Calculated properties

Ge3C in P3m1, No. 156; GGA-PBE (remark: without LO-TO splitting); highest optical phonon frequency at Γ: 598 1/cm
(001)-oriented Al2NiCo surface in P2_1, No. 4, 9.1 Å film; r²SCAN (remark: doubtful: it includes the strain energy of another functional's geometry); surface energy γ: 2.71 J/m²
(11-20)-oriented Pb4S3Se surface in R-3m, No. 166, 4.3 Å film; GGA-PBE; surface energy γ: 0.17 J/m²
YCl, S substituting for Cl in a sheet, 25% S; GGA-PBEsol; vertical distance between the top and bottom atoms: 6.115 Å; ⟨d_NN⟩ (dopant site, 3-fold coordination): 2.580 Å; per-atom area change ΔA/A_0: 7.597 %